tetragonal SrAg2Si2 [I4/mmm], +3% equibiaxial strain in (001) | r²SCAN | mean density of states in a window of roughly ±0.2 eV centred on EF: 0.317 states/eV per atom | average of the two in-plane principal stresses (tension taken as positive): 3.228 GPa
rhombohedral NbV2MoSe6 [R3] | GGA-PBEsol | mean density of states in a window of roughly ±0.2 eV centred on EF: 0.681 states/eV per atom | spin polarisation of the electronic states near the Fermi level: 20.29 % | maximum site-projected spin moment: 1.093 μ_B
hcp elemental silver [P6_3/mmc], +3% equibiaxial strain in (0001) | GGA-PBE | mean density of states in a window of roughly ±0.2 eV centred on EF: 0.284 states/eV per atom | average Fermi velocity: 13.07 10⁵ m/s
CrSeO6 [P4mm] | GGA-PBEsol | mean density of states in a window of roughly ±0.2 eV centred on EF: 0.263 states/eV per atom
trigonal PtSnWSe6 [P3m1], P = 2 GPa | rev-vdW-DF2 (remark: doubtful) | mean density of states in a window of roughly ±0.2 eV centred on EF: 0.207 states/eV per atom
monoclinic HfNb3Si3Ge [Pm] | LAK | mean density of states in a window of roughly ±0.2 eV centred on EF: 0.516 states/eV per atom
silicon-II | WC | mean density of states in a window of roughly ±0.2 eV centred on EF: 0.357 states/eV per atom | average Fermi velocity: 12.47 10⁵ m/s
trigonal Ag2CuIn [P3m1], shear strain of +2.25% between the [11-20] and [0001] directions | rev-vdW-DF2 | mean density of states in a window of roughly ±0.2 eV centred on EF: 0.297 states/eV per atom | average Fermi velocity: 10.39 10⁵ m/s | total energy per atom referenced to zero strain: 0.807 meV atom⁻¹ | σ_shear: 0.634 GPa
trigonal ZrVN2 [P3m1], at the lattice parameters of NbVN2 | GGA-PBE | mean density of states in a window of roughly ±0.2 eV centred on EF: 0.750 states/eV per atom | average Fermi velocity: 2.595 10⁵ m/s | ħω_p (directional average): 3.723 eV | ħω_p,ab: 3.020 eV | ħω_p,c: 4.832 eV | directionally averaged resistivity–mean free path product: 11.15 10⁻¹⁶ Ω m²
trigonal NbSiC2 [P3m1], +2% biaxial strain parallel to (0001), zero out-of-plane strain | LAK | mean density of states in a window of roughly ±0.2 eV centred on EF: 0.287 states/eV per atom
FeNiBr4, nanosheet | GGA-PBEsol | mean density of states in a window of roughly ±0.2 eV centred on EF: 0.740 states/eV per atom | spin polarisation of the electronic states near the Fermi level: -99.90 % | maximum site-projected spin moment: 3.493 μ_B
tetragonal Mg2YSbO2 [I4/mmm], P = 4 GPa | GGA-PBE | mean density of states in a window of roughly ±0.2 eV centred on EF: 0.025 states/eV per atom
TaVP2 [Pmm2] | LDA | mean density of states in a window of roughly ±0.2 eV centred on EF: 0.251 states/eV per atom
rhombohedral AlBAsSb [R3m], -0.75% equibiaxial strain in (0001) | PBE+D3(BJ) | mean density of states in a window of roughly ±0.2 eV centred on EF: 0.214 states/eV per atom | average Fermi velocity: 4.347 10⁵ m/s | total energy per atom referenced to zero strain: 0.721 meV atom⁻¹ | average of the two in-plane principal stresses (tension taken as positive): -0.612 GPa
VPtSi [F-43m], on the lattice of VNiSi | GGA-PBEsol | mean density of states in a window of roughly ±0.2 eV centred on EF: 0.769 states/eV per atom | average Fermi velocity: 2.409 10⁵ m/s | spin polarisation of the electronic states near the Fermi level: 35.41 % | Hill shear modulus: 53.51 GPa | Young's modulus (Voigt–Reuss–Hill average): 153.3 GPa | C11: 428.2 GPa
MoReSe4, nanosheet, uniaxial ε = +1.5% along the shortest lattice translation | rev-vdW-DF2 | mean density of states in a window of roughly ±0.2 eV centred on EF: 0.502 states/eV per atom | total energy per atom referenced to zero strain: 1.918 meV atom⁻¹ | 2D uniaxial stress σ (positive in tension): 1.233 N/m
hexagonal ordered Hf0.25Zr0.75N [P-6m2] | SCAN (remark: doubtful: the k-mesh, or the interpolation on it, may be too coarse) | mean density of states in a window of roughly ±0.2 eV centred on EF: 0.260 states/eV per atom
Fe4Co2PtNi [Amm2], -2.4% uniaxial strain along [100] | GGA-PBEsol | mean density of states in a window of roughly ±0.2 eV centred on EF: 0.801 states/eV per atom | spin polarisation of the electronic states near the Fermi level: -57.13 % | maximum site-projected spin moment: 2.688 μ_B | total energy per atom referenced to zero strain: 4.496 meV atom⁻¹ | uniaxial tensile stress (negative in compression): -5.122 GPa
orthorhombic ZrNiSi2 [Pmn2_1] | AM05 | mean density of states in a window of roughly ±0.2 eV centred on EF: 0.305 states/eV per atom
tetragonal Fe3Ni [P4/mmm] | r²SCAN | mean density of states in a window of roughly ±0.2 eV centred on EF: 0.613 states/eV per atom | average Fermi velocity: 3.764 10⁵ m/s | spin polarisation of the electronic states near the Fermi level: -56.28 % | maximum site-projected spin moment: 2.901 μ_B
cubic Fe7Co [Im-3m] | GGA-PBEsol | mean density of states in a window of roughly ±0.2 eV centred on EF: 0.837 states/eV per atom | spin polarisation of the electronic states near the Fermi level: 26.46 % | maximum site-projected spin moment: 2.330 μ_B
orthorhombic SrScSn2Si2 [Amm2], -1% equibiaxial strain in (001) | revTPSS | mean density of states in a window of roughly ±0.2 eV centred on EF: 0.433 states/eV per atom
rhombohedral PdCo3 [R-3m] | GGA-PBE | mean density of states in a window of roughly ±0.2 eV centred on EF: 1.170 states/eV per atom | average Fermi velocity: 2.848 10⁵ m/s | spin polarisation of the electronic states near the Fermi level: -71.96 % | maximum site-projected spin moment: 1.773 μ_B
Ti3VWC5 [R3m] | r²SCAN | mean density of states in a window of roughly ±0.2 eV centred on EF: 0.309 states/eV per atom
TaNbP2 [Pmm2] | LAK | mean density of states in a window of roughly ±0.2 eV centred on EF: 0.155 states/eV per atom
cubic YHF [F-43m], P = 12 GPa | AM05 | mean density of states in a window of roughly ±0.2 eV centred on EF: 0.380 states/eV per atom | average Fermi velocity: 4.643 10⁵ m/s
orthorhombic Ag3CuNi2Sn2 [Amm2] | GGA-PBE (remark: doubtful) | mean density of states in a window of roughly ±0.2 eV centred on EF: 0.444 states/eV per atom
tetragonal ThSbTe [P4/nmm], +1.5% biaxial strain parallel to (001), zero out-of-plane strain | LDA | mean density of states in a window of roughly ±0.2 eV centred on EF: 0.461 states/eV per atom
rhombohedral Hf3V2N5 [R-3m], uniaxial [0001] strain of +3% | GGA-PBE (remark: doubtful) | mean density of states in a window of roughly ±0.2 eV centred on EF: 0.580 states/eV per atom | maximum site-projected spin moment: 0.000 μ_B
Sc4SSeTe4 [C2/m] | r²SCAN | mean density of states in a window of roughly ±0.2 eV centred on EF: 0.100 states/eV per atom
famatinite-type Cu3AsSe4, +2% equibiaxial strain in (001) | r²SCAN | mean density of states in a window of roughly ±0.2 eV centred on EF: 0.274 states/eV per atom | total energy per atom referenced to zero strain: 3.698 meV atom⁻¹ | average of the two in-plane principal stresses (tension taken as positive): 1.397 GPa
TiSSe, nanosheet, at the lattice parameters of MoSSe | vdW-DF-C09 | mean density of states in a window of roughly ±0.2 eV centred on EF: 0.301 states/eV per atom